rev-vdW-DF2 gives the (001) surface plane of rock-salt TaC (Fm-3m) (8.9 Å thin film) (remark: doubtful: it includes the strain energy of another functional's geometry) a surface energy of 2.0 J m⁻². In experiments on TaC (phase not stated), the mean surface energy is 1.29 J/m² (1373 K).
LDA predicts that the (11-20) surface plane of Ba-Au-Zn-In compound BaAuZnIn (R3m) (9.1 Å thin film) (remark: doubtful: it includes the strain energy of another functional's geometry) has a surface energy of 0.9 J m⁻².
WC predicts that the (010) surface plane of magnesium cadmium sulfide (Mg₅CdS₆) (C2/m) (16.6 Å thin film) (remark: doubtful: it includes the strain energy of another functional's geometry) has a surface energy of 1.1 J m⁻².
HSE06 gives the (110) surface plane of gold nickel antimonide (AuNiSb) (F-43m) (8.5 Å thin film) (remark: doubtful: it includes the strain energy of another functional's geometry) a surface energy of 0.9 J m⁻².
SevenNet-0 (machine-learned potential) predicts that the (11-20) surface plane of Pt-Pd compound PtPd₃ (P-6m2) (4.1 Å thin film) has a surface energy of 1.6 J m⁻².
r2SCAN gives the (311) surface of RhIn2 (Fm-3m) (11.4 Å film) a surface energy of 1.3 J m⁻².
HSE06 gives the (001) surface of RbNaCdO2 (C2/c) (9.6 Å film) a surface energy of 0.4 J m⁻².
HSE06 predicts that the (11-20) surface plane of titanium vanadium molybdenum nitride (TiVMo₂N₄) (P3m1) (7.0 Å thin film) (remark: doubtful: it includes the strain energy of another functional's geometry) has a surface energy of 2.5 J m⁻².
HISS gives the (100) surface plane of Ta-Mo compound TaMo₆ (I4/mmm) (4.7 Å thin film) (remark: doubtful: it includes the strain energy of another functional's geometry) a surface energy of 3.9 J m⁻².
TM predicts that the (100) surface plane of Sr-Mg-Ag compound SrMgAg (P4/nmm) (11.3 Å thin film) (remark: doubtful: it includes the strain energy of another functional's geometry) has a surface energy of 0.8 J m⁻².
r2SCAN predicts that the (10-10) surface plane of Y-Ag-Zn-Al compound Y₄Ag₂ZnAl (R-3m) (4.4 Å thin film) has a surface energy of 1.2 J m⁻².
HSE06 gives the (010) surface plane of manganese hafnium tungsten oxide (Mn₂HfWO₈) (Cmmm) (7.0 Å thin film) (remark: not the ground state) a surface energy of 0.2 J m⁻².
SOGGA gives the (11-20) surface plane of Co-Pt compound CoPt₃ (R-3m) (8.2 Å thin film) (remark: doubtful: it includes the strain energy of another functional's geometry) a surface energy of 2.6 J m⁻².
SOGGA predicts that the (100) surface plane of molybdenum nickel silicide (MoNiSi) (Pnma) (11.9 Å thin film) (remark: doubtful: it includes the strain energy of another functional's geometry) has a surface energy of 3.4 J m⁻².
HSE06 gives the (010) surface of YRh2Bi2 (Pmmn) (4.7 Å film) (remark: doubtful: it includes the strain energy of another functional's geometry) a surface energy of 0.7 J m⁻².
r2SCAN predicts that the (11-20) surface of Pb2STe (R3m) (12.8 Å film) has a surface energy of 0.3 J m⁻².
r2SCAN predicts that the (010) surface of Ca2Cu2Ga (C2/c) (11.1 Å film) has a surface energy of 0.9 J m⁻².
PBEsol gives the (10-10) surface plane of La-Y-In compound LaY₂In₆ (P6/mmm) (22.1 Å thin film) a surface energy of 0.8 J m⁻².
HSE06 gives the (101) surface plane of Ti-Fe-Ir compound Ti₃FeIr₂ (P4/mmm) (5.6 Å thin film) (remark: doubtful: it includes the strain energy of another functional's geometry) a surface energy of 2.8 J m⁻².
PET-OMAD-S (machine-learned potential) predicts that the (10-11) surface plane of Rh-Pt compound RhPt₄ (R-3m) (9.5 Å thin film) has a surface energy of 2.1 J m⁻².
WC predicts that the (101) surface of La6Sn3O2 (I4/mmm) (4.8 Å film) (remark: doubtful: it includes the strain energy of another functional's geometry) has a surface energy of 0.8 J m⁻².
r2SCAN gives the (010) surface plane of BaAuSbSe₃ (P2₁/m) (4.1 Å thin film) a surface energy of 0.3 J m⁻².
HSE06 predicts that the (100) surface plane of strontium titanium nickel arsenide (SrTiNiAs₂) (I-4m2) (7.9 Å thin film) (remark: doubtful: it includes the strain energy of another functional's geometry) has a surface energy of 1.1 J m⁻².
PET-OMat-S (machine-learned potential) gives the (11-20) surface of IrB3 (P63/mmc) (5.8 Å film) a surface energy of 2.0 J m⁻².